Calculated properties

With GGA-PBEsol, we obtain for Ba2N2I (C2/c, #15) a mean atomic volume of 25.9 Å3/atom. With HSE12s+SOC, we obtain for ZrReSn2S8 (zirconium rhenium tin sulfide) (C2/m, #12) a mean density of states in a window of roughly ±0.4 eV centred on EF of 0.255 states/eV per atom. Calculations on SrAl4S7 (strontium aluminum sulfide) (C2/c, #15) (+2% uniaxial strain along [010]) with r2SCAN meta-GGA yield a longest Sr bond length in the first coordination shell of 3.392 Å and an average strain perpendicular to the loading direction of -0.396 %. With DFT-LDA, we obtain for TaIrRhZn intermetallic (I-4m2, #119) (+0.75% uniaxial strain along [001]) a calculated electronic band gap of 0.00 eV.